Formula  Space group  System  Method  Remark  net spin moment [μ_B/atom]  lab value
V2MoSe4Te2  P-6m2  -  LDA  doubtful: the smearing may have much effect on the result  0.10  -
monoclinic NaCuMnSe2  Cm, monoclinic  -  vdW-DF-C09  -  0.00  -
tetragonal CrRhPtPd  P4mm, tetragonal  +1.5% isotropic strain within the (100) plane  r²SCAN  -  0.00  -
cubic Ta3TiMn8In4  Pm-3m, cubic  -  GGA-PBEsol  -  0.55  -
monoclinic Ca2Co3PdGe2P2  C2, monoclinic  -  GGA-PBEsol  -  0.17  -
cubic Fe7Al  Fm-3m, cubic  -  PBEsol+SOC  -  2.09  -
trigonal Fe2Co3Ga  P-3m1, trigonal  +3% isotropic strain within the (0001) plane  TM  -  1.66  -
trigonal HfVSe3Te  P3m1, trigonal  -  vdW-DF2  -  0.19  -
tetragonal FeIr4In3  P4/mmm, tetragonal  +2.4% isotropic strain within the (001) plane  GGA-PBEsol  -  0.54  -
hcp Ni  P6_3/mmc, hexagonal  -  LDA  -  0.61  Ni (Fm-3m): saturation moment per atom 0.6 μB (bulk value)
trigonal Rh5Co  P-3m1, trigonal  +0.5% isotropic strain within the (0001) plane  rVV10  -  0.34  -
cubic C4H12Br4FeP  F-43m, cubic  under an applied pressure of 0.5 GPa  r²SCAN  -  0.23  -
TiMnIrRu  P42/mmc  -  HSE  -  1.03  -
hexagonal TiCoGe  P-62m, hexagonal  -  TM  -  0.11  -
tetragonal Fe3GaTl2  P4/mmm, tetragonal  -  WC  doubtful  1.11  -
tetragonal Fe4IrGa5  P4/mmm, tetragonal  -  GGA-PBEsol  -  0.24  -
tetragonal V6IrCo  I4/mmm, tetragonal  -  r²SCAN  -  0.18  -
Fe4CoAl5  P4/mmm  -  N12  -  0.22  -
NbCo2Pb  Fm-3m  -  LDA  -  0.34  -
MnCdS2  P-4m2  -  rMGGAC  not the ground state  1.25  -
rhombohedral TaVS2Se2  R3m, rhombohedral  -  rev-vdW-DF2  -  0.13  -
Mn2Au5Si  Pbam  -  MS0  -  1.14  -
orthorhombic AgFe2SbTe4  Aem2, orthorhombic  -1.2% isotropic strain within the (001) plane  HSE  -  0.00  -
HfNbV2N4  P4/mmm  -  GGA-PBEsol  -  0.14  -